When Ca2OTe [P4/nmm] is calculated with DFT (PBEsol), the C33 is 104.5 GPa, the C44 is 19.64 GPa and the Poisson's ratio (Hill) is 0.345.

We ran DFT (PBEsol) on NbAu3S3Te [R3m, No. 160] and found that its C33 is 51.34 GPa, its C44 is 25.77 GPa, its highest Γ-point phonon frequency of the simulation cell is 374.9 cm⁻¹, its Poisson's ratio (Hill) is 0.274, its aggregate compressional wave velocity VP is 3.044 km s⁻¹ and its shear sound speed (polycrystalline) is 1.700 km s⁻¹.

We ran DFT (PBEsol) on CoIr3Sb4TeSe3 [R3] and found that its C33 is 221.6 GPa, its C44 is 92.10 GPa, its highest Γ-point phonon frequency of the simulation cell is 244.1 cm⁻¹, its ΔE_mix vs. R3 Ir4Sb4TeSe3 and R3 Co4Sb4TeSe3 is 21.73 meV per atom, its Poisson's ratio (Hill) is 0.250 and its aggregate compressional wave velocity VP is 4.852 km s⁻¹.

When In5NP4 [I-4] is calculated with DFT (PBEsol), the C33 is 105.4 GPa, the C44 is 46.47 GPa, the Poisson's ratio (Hill) is 0.304, the empirically estimated Vickers hardness is 5.189 GPa, the aggregate compressional wave velocity VP is 4.871 km s⁻¹ and the shear sound speed (polycrystalline) is 2.586 km s⁻¹.

When Ti3Zr3Si2P [P-62m, No. 189] is calculated with DFT (PBEsol), the C33 is 227.3 GPa, the C44 is 115.6 GPa, the Poisson's ratio (Hill) is 0.238, the aggregate compressional wave velocity VP is 7.154 km s⁻¹, the shear sound speed (polycrystalline) is 4.192 km s⁻¹ and the Debye characteristic temperature from elastic data is 541.0 K.

When BiAgF4 [P4/mmm, No. 123] is calculated with DFT (PBEsol), the C33 is 104.0 GPa, the C44 is 15.22 GPa, the Poisson's ratio (Hill) is 0.362, the aggregate compressional wave velocity VP is 3.943 km s⁻¹, the shear sound speed (polycrystalline) is 1.832 km s⁻¹ and the Debye characteristic temperature from elastic data is 249.0 K.

We ran DFT (PBEsol) on Sc8Zr2ZnIn [I4/mmm] and found that its C33 is 94.52 GPa, its C44 is 59.30 GPa, its Poisson's ratio (Hill) is 0.266, its aggregate compressional wave velocity VP is 5.108 km s⁻¹, its shear sound speed (polycrystalline) is 2.883 km s⁻¹ and its Debye characteristic temperature from elastic data is 340.0 K.

When LiCaTeI [R3m] is calculated with DFT (PBEsol), the C33 is 25.46 GPa, the C44 is 2.96 GPa, the Poisson's ratio (Hill) is 0.411, the aggregate compressional wave velocity VP is 2.574 km s⁻¹, the shear sound speed (polycrystalline) is 1.002 km s⁻¹ and the Debye characteristic temperature from elastic data is 100.0 K.

When AlCu2Sr [P6_3/mmc, No. 194] is calculated with DFT (PBEsol), the C33 is 84.65 GPa, the C44 is 13.67 GPa, the Poisson's ratio (Hill) is 0.296, the aggregate compressional wave velocity VP is 4.414 km s⁻¹, the shear sound speed (polycrystalline) is 2.377 km s⁻¹ and the Debye characteristic temperature from elastic data is 288.0 K.

We ran rVV10 on Pd3TeS4Se [R3, No. 146] and found that its C33 is 59.88 GPa, its C44 is 19.78 GPa, its highest Γ-point phonon frequency of the simulation cell is 270.6 cm⁻¹ and its Poisson's ratio (Hill) is 0.311.

When Zr3C [R-3c, No. 167] is calculated with DFT (PBEsol), the C33 is 230.4 GPa, the C44 is 57.10 GPa, the Poisson's ratio (Hill) is 0.291, the aggregate compressional wave velocity VP is 5.759 km s⁻¹, the shear sound speed (polycrystalline) is 3.124 km s⁻¹ and the Debye characteristic temperature from elastic data is 393.1 K.

We ran SOGGA on ordered LiMg0.5Hg0.5Sb [P-4m2, No. 115] and found that its C33 is 64.78 GPa, its C44 is 25.02 GPa, its Poisson's ratio (Hill) is 0.276, its aggregate compressional wave velocity VP is 3.593 km s⁻¹, its shear sound speed (polycrystalline) is 2.000 km s⁻¹ and its Debye characteristic temperature from elastic data is 230.2 K.